Formula  Space group  System  Functional  Mean atomic volume [Å3/atom]
CoNiFe  Imm2  -  EAM (force field)  11.2
AuCuCl<sub>6</sub>  R-3  -  DFT-PBEsol  21.8
Sc<sub>2</sub>GaP  Cmcm  (001) in-plane biaxial strain of +1%  MACE-MPA-0 (machine-learned potential)  19.9
Mg3Y6Al2In  Immm  -  DFT (LDA)  23.9
BaHfRhP<sub>2</sub>  F222  -  DFT-PBEsol  21.3
B27 TiSi  -  -  DFT-r2SCAN  14.8
Pd<sub>2</sub>Zn<sub>3</sub>  P-3m1  -  DFT-HSE06  16.3
TiPdNiIn  F-43m  -  M06-SX  15.2
Mo<sub>2</sub>IrSi<sub>3</sub>  P4/mmm  -  DFT-PBEsol  13.4
InClBr<sub>2</sub>  Cm  -  MACE-MPA-0+D3(BJ) (machine-learned potential)  30.0
Ag<sub>2</sub>IrCuAl<sub>2</sub>  F222  -  DFT-PBEsol  15.9
Ba<sub>2</sub>SeSI<sub>2</sub>  C2  -  DFT-r2SCAN  38.6